crystal & method & remark & pairing energy (neutral defects, positive means attraction) [eV] \\
\hline
V_Mo–H_ad complex (V = vanadium) in free-standing ML 2H-MoS$_2$ & HSE06 & not checked against measurements & 1.65 \\
W-site Ta paired with a neighbouring S vacancy in free-standing ML 2H-WS$_2$ & r2SCAN+rVV10 & not checked against measurements & 0.05 \\
Mo on W's site beside O on Se's site in free-standing monolayer 2H-WSe2 & rev-vdW-DF2 & not checked against measurements & -0.06 \\
V_Mo–H_ad complex (V = vanadium) in free-standing ML 2H-MoSe$_2$ & rev-vdW-DF2 & the same atoms are lower as another defect; not checked against measurements & 1.25 \\